Computed values

Q: What does DFT-r2SCAN give for Ag3Bi3SnS8 [R-3m]?
A: The m_e* (DOS) is 0.81 m₀, the N_c at 300 K is 1.8e+19 cm⁻³, the spacing of the two lowest CBs is 0.28 eV, the effective mass (holes) is 0.37 m₀, the hole DOS effective mass is 1.2 m₀ and the valence band effective density of states N_v at 300 K is 3.1e+19 cm⁻³.

Task: estimate the r2SCAN+rVV10 result for Ba5RhBr5 [C2/m].
Answer: m_e* (DOS) 4.6 m₀, N_c at 300 K 2.5e+20 cm⁻³, separation between the lowest conduction band and the next one of the same spin 0.00 eV, effective mass (holes) 0.99 m₀, hole DOS effective mass 1.3 m₀ and valence band effective density of states N_v at 300 K 3.5e+19 cm⁻³

Task: estimate the r2SCAN+rVV10 result for C17H13BrO2Se [P-1].
Answer: m_e* (DOS) 2.0 m₀, N_c at 300 K 6.9e+19 cm⁻³, spacing of the two lowest CBs 0.07 eV, effective mass (holes) 7.3 m₀, hole DOS effective mass 8.1 m₀ and valence band effective density of states N_v at 300 K 5.8e+20 cm⁻³

Task: estimate the r2SCAN+U+rVV10 result for Cl6CrIn2Tl2 [C2/m].
Answer: m_e* (DOS) 6.2 m₀, N_c at 300 K 3.8e+20 cm⁻³, separation between the lowest conduction band and the next one of the same spin 0.31 eV, effective mass (holes) 15 m₀, hole DOS effective mass 11 m₀ and valence band effective density of states N_v at 300 K 9e+20 cm⁻³

Task: estimate the r2SCAN+rVV10 result for Ba4BiPO [I4mm].
Answer: m_e* (DOS) 0.33 m₀, N_c at 300 K 4.8e+18 cm⁻³, spacing of the two lowest CBs 0.38 eV, effective mass (holes) 0.37 m₀, hole DOS effective mass 0.87 m₀ and valence band effective density of states N_v at 300 K 2e+19 cm⁻³

Q: What does DFT-r2SCAN give for K3NpO4(OH)2·2H2O [P21/c]?
A: The m_e* (DOS) is 48 m₀, the N_c at 300 K is 8.3e+21 cm⁻³, the spacing of the two lowest CBs is 0.00 eV, the effective mass (holes) is 6.2 m₀, the hole DOS effective mass is 5.3 m₀ and the valence band effective density of states N_v at 300 K is 3e+20 cm⁻³.

Q: What does r2SCAN+rVV10 give for AgHoSrTe3 [P21/m]?
A: The m_e* (DOS) is 0.58 m₀, the N_c at 300 K is 1.1e+19 cm⁻³, the spacing of the two lowest CBs is 0.36 eV, the effective mass (holes) is 0.54 m₀, the hole DOS effective mass is 0.87 m₀ and the valence band effective density of states N_v at 300 K is 2e+19 cm⁻³.

Task: estimate the r2SCAN+rVV10 result for C22H14BrN3 [Cc].
Answer: m_e* (DOS) 18 m₀, N_c at 300 K 1.9e+21 cm⁻³, spacing of the two lowest CBs 0.00 eV, effective mass (holes) 16 m₀, hole DOS effective mass 8.5 m₀ and valence band effective density of states N_v at 300 K 6.2e+20 cm⁻³

Task: estimate the r2SCAN+rVV10 result for C10H9N3O3 [P-1].
Answer: m_e* (DOS) 4.3 m₀, N_c at 300 K 2.3e+20 cm⁻³, spacing of the two lowest CBs 0.00 eV, effective mass (holes) 12 m₀, hole DOS effective mass 15 m₀ and valence band effective density of states N_v at 300 K 1.5e+21 cm⁻³

Task: estimate the r2SCAN+rVV10 result for Sb2XeF14 [P-1].
Answer: m_e* (DOS) 8.4 m₀, N_c at 300 K 6.1e+20 cm⁻³, spacing of the two lowest CBs 0.05 eV, effective mass (holes) 39 m₀, hole DOS effective mass 19 m₀ and valence band effective density of states N_v at 300 K 2.1e+21 cm⁻³

Task: estimate the DFT-r2SCAN result for Rb3HSe2O8 [C2/m].
Answer: m_e* (DOS) 0.57 m₀, N_c at 300 K 1.1e+19 cm⁻³, spacing of the two lowest CBs 0.98 eV, effective mass (holes) 8.1 m₀, hole DOS effective mass 8.4 m₀ and valence band effective density of states N_v at 300 K 6.1e+20 cm⁻³

Q: What does DFT-r2SCAN give for RaMg(CO3)2 [R-3m]?
A: The m_e* (DOS) is 1.3 m₀, the N_c at 300 K is 3.7e+19 cm⁻³, the spacing of the two lowest CBs is 0.01 eV, the effective mass (holes) is 2.0 m₀, the hole DOS effective mass is 2.5 m₀ and the valence band effective density of states N_v at 300 K is 9.9e+19 cm⁻³.